Calculated properties

Q: What does HSE06-D3(BJ)//r2SCAN+rVV10 give for the etch step (*O)SiF3 + HCl(g) → *OH + SiClF3(g) (HCl breaking the last Si-O back bond; once the site has reacted with 2 HF) on α-quartz SiO2(10-10) with 7.6 vicinal silanols per nm² (A_cell = 1.31 nm²) (remark: r2SCAN+rVV10 missed its lab check on barriers; a higher saddle may lie on the way)?
A: The E_act (adsorbed reactants → TS) is 1.40 eV, the saddle-point energy relative to the separated-reactant asymptote is 1.01 eV and the reverse activation energy relative to the adsorbed products is 1.01 eV.